Calculations on Mg16FeAl12 in R3m with DFT (r2SCAN) yield a magnetic moment at the Fe site of 2.73 Bohr magnetons.
Calculations on Sr2RhGa2 in No. 12 with DFT (r2SCAN) yield a Drude plasma energy ħΩ_p of 2.92 eV, a Fermi-surface rms average of v_F of 3.95 ×10⁵ m/s, a ρλ of 24.9 ×10⁻¹⁶ Ω m², a lowest Drude plasma frequency of 1.61 eV, a plasma frequency along the direction where it is highest of 3.98 eV and a ρ × λ (best axis) of 14.7 ×10⁻¹⁶ Ω m².
With DFT (r2SCAN), we obtain for CaNi2Zn9 in No. 191 an ε″ (interband, 3 eV) of 15 and an ε″ (interband, 5 eV) of 5.7.
Calculations on C20H22CdN8O6 in No. 2 with r2SCAN+rVV10 yield an average electron effective mass of 5.80 mₑ.
Calculations on Sn2PTe in No. 166 with r2SCAN+rVV10 yield an occupied Te 5s band centre relative to E_F of -11.43 eV, a Te 5p orbital occupancy per atom of 4.2 and an occupied Te 5p band centre relative to E_F of -3.03 eV.
With DFT (r2SCAN), we obtain for La2Cu3GaSn4 in No. 115 a density of states at the Fermi level with spin-orbit coupling of 0.24 per eV per atom.
Calculations on ZrFeGa in No. 74 with DFT (r2SCAN) yield a ρλ along the worst axis of 22.0 ×10⁻¹⁶ Ω m² and a spin polarisation of the current of 15 %.
With r2SCAN+rVV10, we obtain for C3H3AgN2O3S in No. 14 a stiffness matrix element C11 of 25.5 GPa, a stiffness matrix element C12 of 26.3 GPa, a stiffness matrix element C13 of 32.0 GPa, a stiffness matrix element C22 of 51.4 GPa, a stiffness matrix element C23 of 41.5 GPa and a stiffness matrix element C33 of 122 GPa.
Calculations on AgAuSb in No. 216 with DFT (r2SCAN) yield an Ag 4d projected DOS at the Fermi level (states/eV per Ag atom) of 0.075, an Au 5d projected DOS at the Fermi level (states/eV per Au atom) of 0.11, a Sb 5s projected DOS at the Fermi level (states/eV per Sb atom) of 0.017 and a Sb 5p projected DOS at the Fermi level (states/eV per Sb atom) of 0.64.
With DFT (r2SCAN), we obtain for La3RhPd2 in No. 65 a La 5d projected DOS at the Fermi level (states/eV per La atom) of 0.65, a La 4f projected DOS at the Fermi level (states/eV per La atom) of 0.072, a Rh 4d projected DOS at the Fermi level (states/eV per Rh atom) of 0.24 and a Pd 4d projected DOS at the Fermi level (states/eV per Pd atom) of 0.13.
Calculations on K2USnTe4 in No. 10 with r2SCAN+rVV10 yield a hull distance of 1 meV per atom, an atomization energy per atom of 3.66 eV/atom, a mass density of 5.42 g cm⁻³ and a SOC-corrected formation energy of -0.988 eV/atom.
With hybrid DFT (HSE06), we obtain for Sr2La6Cu7FeO20 in No. 6 a calculated minimum direct band gap of 1.70 eV.
With DFT (r2SCAN), we obtain for SmCoAsO in No. 129 a D(E_F) of 0.23 per eV per atom.
With DFT (r2SCAN), we obtain for GdPtGe2 in No. 71 a magnetic moment per atom of 0.00 μ_B/atom.
With r2SCAN + spin-orbit coupling, we obtain for CsICl4 in No. 15 a spin-orbit-induced spin splitting in the valence band of 0.00 meV, a coefficient α of the SOC-induced valence-band spin splitting of 0.00 eV Å, a spin-splitting energy ΔE (CB) of 0.00 meV and a spin-splitting strength α in the conduction band of 0.00 eV Å.
Calculations on Rb2PoBr6 in No. 87 with r2SCAN+rVV10 yield a calculated E_g of 2.82 eV.